Calculations on a hole trapped by its own lattice distortion in rhombohedral CaY2ZrO6 in R3, #146 with DFT-r2SCAN yield a self-trapping energy of 0.76 eV, a level position above the VBM of 2.03 eV and a lattice distortion energy of 1.27 eV.
With DFT-r2SCAN, we obtain for the (10-11) surface of Ba2LaFe3O9 in P-3m1 (ending in half a plane of FeO2 over Ba, from the bulk band edges) an E_vac − E_VBM of 4.38 eV.
With r2SCAN+rVV10, we obtain for a hole trapped by its own lattice distortion in monoclinic BaB2Se4 in Cc, #9 a self-trapping energy of 0.06 eV, a level position above the VBM of 0.69 eV and a lattice distortion energy of 0.63 eV.
Calculations on a random solid solution of Y2Mo0.75Ti1.25O7 in I4_1/a, #88 with DFT-HSE06 yield a calculated VBM–CBM gap of 1.62 eV.